With transition-state theory on ωB97M-V//r2SCAN+rVV10, we obtain for the reaction O-H* + SiH3(NiPr2) → O-SiH3* + HNiPr2 (first ligand exchange) on amorphous SiO2 with 4.1 OH per nm² (1.45 nm² cell) (remark: r2SCAN+rVV10 missed its lab check on barriers; one patch of a glass that a learned potential made; the products lie above the transition state; the reference surface relaxed to a lower form) a log10 k (s⁻¹) for barrier crossing from the adsorbed state, 100 °C of 8.8, a log10 k (s⁻¹) for barrier crossing from the adsorbed state, 200 °C of 9.5, a log10 k (s⁻¹) for barrier crossing from the adsorbed state, 300 °C of 10.0 and a log10 k (s⁻¹) for barrier crossing from the adsorbed state, 400 °C of 10.3. With transition-state theory on rev-vdW-DF2//r2SCAN+rVV10, we obtain for the reaction PH2* → PH* + H* (decomposition of an adsorbed fragment; the group's H moves to a surface Si atom that is two bonds from its site, and its P atom bonds to a surface Si atom that is two bonds from its site) at the two atoms of one dimer (Si-PH2 and Si-H) on otherwise clean Si(001)-2×1 at ε∥ = +3.0% (2.51 nm² supercell) (remark: r2SCAN+rVV10 missed its lab check on barriers; a bare dimer is flat rather than buckled in some state; a spin crossing wasn't calculated; its electronic state is in doubt; on this stretched face a flat dimer may be lower) a log₁₀ of the first-order rate constant for crossing the barrier from the start of the path, in s⁻¹, at 400 °C of 7.4, a log₁₀ of the first-order rate constant for crossing the barrier from the start of the path, in s⁻¹, at 600 °C of 8.5, a log₁₀ of the first-order rate constant for crossing the barrier from the start of the path, in s⁻¹, at 800 °C of 9.2 and a log₁₀ of the first-order rate constant for crossing the barrier from the start of the path, in s⁻¹, at 1000 °C of 9.7.